DFT results

With DFT-r2SCAN, we obtain for LaZnGe (P63/mmc, no. 194) a density of 6.62 g/cm³, a decomposition energy ΔEd (compound minus competing phases) of 8 meV per atom, an energy of cohesion of 3.89 eV/atom and an electronic DOS g(EF) of 0.61 per eV per atom.
With DFT-r2SCAN, we obtain for LaMgCu2 (R-3m) a density of 5.77 g/cm³, a decomposition energy ΔEd (compound minus competing phases) of 24 meV per atom, an energy of cohesion of 3.51 eV/atom and an electronic DOS g(EF) of 0.70 per eV per atom.
Calculations on Os6GaB3 (P-6m2, no. 187) with DFT-r2SCAN yield a density of 17.43 g/cm³, a decomposition energy ΔEd (compound minus competing phases) of 60 meV per atom, an energy of cohesion of 7.15 eV/atom and an electronic DOS g(EF) of 0.27 per eV per atom.
With DFT-r2SCAN, we obtain for Hf5Re2 (P63/mmc, no. 194) a density of 14.89 g/cm³, a decomposition energy ΔEd (compound minus competing phases) of 156 meV per atom, an energy of cohesion of 6.78 eV/atom and an electronic DOS g(EF) of 0.86 per eV per atom.
Calculations on CsLiPt (P4/nmm, no. 129) with DFT-r2SCAN yield a density of 6.88 g/cm³, a decomposition energy ΔEd (compound minus competing phases) of 202 meV per atom and an energy of cohesion of 2.87 eV/atom.
Calculations on SbH2AsO6 (P1, no. 1) with r2SCAN+rVV10 yield a density of 4.79 g/cm³, a decomposition energy ΔEd (compound minus competing phases) of 67 meV per atom and an energy of cohesion of 4.02 eV/atom.
With DFT-PBE, we obtain for LaAuTe (P-62m, no. 189) a density of 8.36 g/cm³, an energy of cohesion of 4.20 eV/atom and an electronic DOS g(EF) of 0.06 per eV per atom.
Calculations on LuZnSi (P63/mmc, no. 194) with DFT-r2SCAN yield a density of 8.13 g/cm³, an energy of cohesion of 4.12 eV/atom and an electronic DOS g(EF) of 0.25 per eV per atom.
With r2SCAN+U+rVV10, we obtain for Li3Mn2FeO6 (C2/m, no. 12) a density of 4.34 g/cm³ and a decomposition energy ΔEd (compound minus competing phases) of 41 meV per atom.
Calculations on Cs2Ag3TlP2 (R3m, no. 160) with r2SCAN+rVV10 yield a density of 6.29 g/cm³ and an energy of cohesion of 2.81 eV/atom.
Calculations on Cs2SbBr2Cl4 (P4/mmm, no. 123) with r2SCAN+rVV10 yield a density of 3.97 g/cm³, a decomposition energy ΔEd (compound minus competing phases) of 2 meV per atom, an energy of cohesion of 2.97 eV/atom and an electronic DOS g(EF) of 0.29 per eV per atom.
Calculations on tetragonal SiS2 (I-42d) with rev-vdW-DF2 yield a density of 2.35 g/cm³ and a decomposition energy ΔEd (compound minus competing phases) of -408 meV per atom. Experimentally, SiS2 (orthorhombic, Ibam) has a density of 2.02 g/cm³.